DFT results

Calculations on the recoil ejection of Br from the surface of initially bare monoclinic HfO2(-111), then modified (O replaced by 2 Br: 3.1 per nm²) (kick along the outward normal to the Br atom, which has 1 Br-Hf bond to the surface and is outermost, 1.31 nm² cell at 0 K, one trajectory after a recoil of 4.961 eV) with r2SCAN molecular dynamics (remark: the fragment may still share charge with the slab where its flight was stopped) yield a restoring force on Br at 15.94 fs of 1.81 eV/Å, a restoring force on Br at 33.5 fs of 1.51 eV/Å, a restoring force on Br at 51.5 fs of 1.16 eV/Å, a restoring force on Br at 72.5 fs of 0.79 eV/Å and a restoring force on Br at 93.49 fs of 0.53 eV/Å.